Zr5C3Bi2 (space group R-3m) was studied in r2SCAN meta-GGA, where its shear modulus equals 72 GPa and its Young's modulus equals 184 GPa.

Within r2SCAN+rVV10, the (1 0 -1) AlSb15Br48 surface (space group Cm) is found to have a surface energy of 0.16 J/m².

A neutral O vacancy in Y2FeCrO6 (space group P21/c) (O-rich) was studied in r2SCAN+U, where its defect formation energy equals 5.25 eV.

Within r2SCAN+rVV10, the (211) surface of La3BiO (space group Pm-3m) is found to have a work function of 3.02 eV.

NiCoY (space group Imma) was studied in r2SCAN meta-GGA, where its elongation of the equilibrium shape equals 1.02, its flatness of the equilibrium shape equals 1.04, its share of the equilibrium shape on its main form of face equals 22 %, its mean surface energy of the equilibrium shape equals 1.57 J/m², its formation energy of a 5 nm particle equals -0.021 eV per atom and its sphericity of the equilibrium shape equals 0.97.

Zn3Cu6Li (space group P21/m) was studied in r2SCAN meta-GGA, where its shear modulus equals 42 GPa and its Young's modulus equals 113 GPa.

K8SrPb3Cl16 (space group C2/m) was studied in DD-r2SCANH with spin-orbit coupling, where its calculated band gap equals 5.57 eV.

ScBiS3 (space group Pnma) was studied in r2SCAN+rVV10, where its energy of formation equals -1.33 eV per atom.

Within r2SCAN+rVV10, Bi4Pt3Se2 (space group P31m) is found to have a bulk modulus of 58 GPa.

Hf2B3 (space group Cmcm) was studied in r2SCAN+rVV10, where its energy of formation equals -0.98 eV per atom.

BaMo(PO4)2 (space group C2/m) was studied in r2SCAN meta-GGA, where its energy of formation equals -2.60 eV per atom.

ordered Hf0.5Zr0.5C (space group P4/mmm) was studied in DFT (PBEsol), where its bulk modulus equals 243 GPa.

BiCdNi (space group F-43m) was studied in r2SCAN meta-GGA, where its bulk modulus equals 84 GPa.

Within r2SCAN meta-GGA, UZr2N3 (space group C2/m) is found to have a largest atomic moment of 1.40 μB, a magnetisation of 0.00 T, a size of the spin polarisation at Fermi level of 0.00 % and a lead of parallel spins over the best other order of -9 meV per magnetic atom.

Within the study of doping limits (r2SCAN, against HSE06's band edges), Ga2Te3 (gallium(III) telluride) (space group Cc) is found to have a n-type doping limit below the conduction-band bottom of 0.17 eV and a p-type doping limit above the valence-band top of -0.19 eV.

Within r2SCAN meta-GGA, Bi2AuZr6 (space group P-62m) is found to have an energy of the cheapest swap of two unlike atoms of 1.14 eV.